Simulation summary

[r2SCAN] amorphous In-Zn oxide (In:Zn = 1:1), nearest metal to an H on metal at interstitial H (charge -1) (remark: such values missed their lab check, which had only other elements; a learned potential made the glass; some sites aren't minima in HSE06; some sites include a lasting rearrangement of the glass; most sites probably have a lower form): size of the quadrupole coupling C_Q of ¹¹⁵In (mean over 11 sites where that is In) = 252 MHz, size of the quadrupole coupling C_Q of ¹¹⁵In (lowest of 11 sites where that is In) = 147 MHz, size of the quadrupole coupling C_Q of ¹¹⁵In (highest of 11 sites where that is In) = 416 MHz, scatter (1σ) of the size of the quadrupole coupling C_Q of ¹¹⁵In (over 11 sites where that is In) = 85 MHz, size of the quadrupole coupling C_Q of ¹¹⁵In (mean over the 5 sites where it's bonded to 4 O and 1 H) = 245 MHz, size of the quadrupole coupling C_Q of ¹¹⁵In (mean over the 5 sites where it's bonded to 5 O and 1 H) = 280 MHz
[r2SCAN] amorphous InGaZnO_x (In/Ga/Zn molar ratio 1/2/1), metal atom (of those within 4 Å) whose 1s level changes most at an O vacancy (charge +2) (remark: such values missed their lab check, which had only other elements; a learned potential made the glass; some sites aren't minima in HSE06; some sites include a lasting rearrangement of the glass): size of the quadrupole coupling C_Q of ¹¹⁵In (mean over 6 sites where that is In) = 231 MHz, size of the quadrupole coupling C_Q of ¹¹⁵In (lowest of 6 sites where that is In) = 156 MHz, size of the quadrupole coupling C_Q of ¹¹⁵In (highest of 6 sites where that is In) = 314 MHz, scatter (1σ) of the size of the quadrupole coupling C_Q of ¹¹⁵In (over 6 sites where that is In) = 65 MHz
[LAK on r2SCAN geometries] amorphous In-Ga oxide (In:Ga = 2:1), nearest metal to an H on metal at an O vacancy holding one H (charge -1; with two electrons trapped on metals) (remark: such values missed their lab check, which had only other elements; a learned potential made the glass; most sites may ionize in a larger cell; some sites include a lasting rearrangement of the glass; most sites are probably less stable than at charge +1): size of the quadrupole coupling C_Q of ¹¹⁵In (mean over 8 sites where that is In) = 235 MHz, size of the quadrupole coupling C_Q of ¹¹⁵In (lowest of 8 sites where that is In) = 79 MHz, size of the quadrupole coupling C_Q of ¹¹⁵In (highest of 8 sites where that is In) = 434 MHz, scatter (1σ) of the size of the quadrupole coupling C_Q of ¹¹⁵In (over 8 sites where that is In) = 100 MHz
[r2SCAN] a-InGaO (In:Ga = 1:1), metal with a share of the trapped electrons at an O vacancy holding one H (charge -1; with two electrons trapped on metals) (remark: such values missed their lab check, which had only other elements; a learned potential made the glass; some sites may ionize in a larger cell; some sites aren't minima in HSE06; some sites include a lasting rearrangement of the glass; most sites are probably less stable than at charge +1): size of the quadrupole coupling C_Q of ¹¹⁵In (mean over the 13 sites where it's bonded to 4 O) = 294 MHz, size of the quadrupole coupling C_Q of ¹¹⁵In (mean over the 8 sites where it's bonded to 5 O) = 238 MHz
[LAK on r2SCAN geometries] amorphous InGaZnO_x (In/Ga/Zn molar ratio 5/1/3), nearest metal to an H on metal at interstitial H (charge -1) (remark: such values missed their lab check, which had only other elements; a learned potential made the glass; some sites include a lasting rearrangement of the glass; most sites probably have a lower form): size of the quadrupole coupling C_Q of ¹¹⁵In (mean over 13 sites where that is In) = 219 MHz, size of the quadrupole coupling C_Q of ¹¹⁵In (lowest of 13 sites where that is In) = 112 MHz, size of the quadrupole coupling C_Q of ¹¹⁵In (highest of 13 sites where that is In) = 358 MHz, scatter (1σ) of the size of the quadrupole coupling C_Q of ¹¹⁵In (over 13 sites where that is In) = 83 MHz, size of the quadrupole coupling C_Q of ¹¹⁵In (mean over the 3 sites where it's bonded to 4 O and 1 H) = 229 MHz, size of the quadrupole coupling C_Q of ¹¹⁵In (mean over the 8 sites where it's bonded to 5 O and 1 H) = 217 MHz
[r2SCAN] amorphous InGaZnO_x (In/Ga/Zn molar ratio 1/3/2), metal atom (of those within 4 Å) whose 1s level changes most at interstitial H (charge +1) (remark: such values missed their lab check, which had only other elements; a learned potential made the glass; some sites include a lasting rearrangement of the glass): size of the quadrupole coupling C_Q of ¹¹⁵In (mean over 5 sites where that is In) = 220 MHz, size of the quadrupole coupling C_Q of ¹¹⁵In (lowest of 5 sites where that is In) = 112 MHz, size of the quadrupole coupling C_Q of ¹¹⁵In (highest of 5 sites where that is In) = 291 MHz, scatter (1σ) of the size of the quadrupole coupling C_Q of ¹¹⁵In (over 5 sites where that is In) = 77 MHz
[r2SCAN] amorphous In-Zn oxide (In:Zn = 2:1), metal with a share of the trapped electrons at an O vacancy (charge 0) (remark: such values missed their lab check, which had only other elements; a learned potential made the glass; some sites may ionize in a larger cell; some sites aren't minima in HSE06; some sites include a lasting rearrangement of the glass): size of the quadrupole coupling C_Q of ¹¹⁵In (mean over 34 sites where that is In) = 216 MHz, size of the quadrupole coupling C_Q of ¹¹⁵In (lowest of 34 sites where that is In) = 98 MHz, size of the quadrupole coupling C_Q of ¹¹⁵In (highest of 34 sites where that is In) = 429 MHz, scatter (1σ) of the size of the quadrupole coupling C_Q of ¹¹⁵In (over 34 sites where that is In) = 77 MHz, size of the quadrupole coupling C_Q of ¹¹⁵In (mean over the 9 sites where it's bonded to 3 O) = 249 MHz, size of the quadrupole coupling C_Q of ¹¹⁵In (mean over the 22 sites where it's bonded to 4 O) = 214 MHz
[LAK on r2SCAN geometries] amorphous InGaZnO₄, metal with a share of the trapped electrons at interstitial H (charge -1; with two electrons trapped on metals) (remark: such values missed their lab check, which had only other elements; a learned potential made the glass; some sites may ionize in a larger cell; some sites aren't minima in HSE06; most sites include a lasting rearrangement of the glass; most sites are probably less stable than at charge +1): size of the quadrupole coupling C_Q of ¹¹⁵In (mean over 68 sites where that is In) = 277 MHz, size of the quadrupole coupling C_Q of ¹¹⁵In (lowest of 68 sites where that is In) = 126 MHz, size of the quadrupole coupling C_Q of ¹¹⁵In (highest of 68 sites where that is In) = 488 MHz, scatter (1σ) of the size of the quadrupole coupling C_Q of ¹¹⁵In (over 68 sites where that is In) = 85 MHz, size of the quadrupole coupling C_Q of ¹¹⁵In (mean over the 19 sites where it's bonded to 3 O) = 316 MHz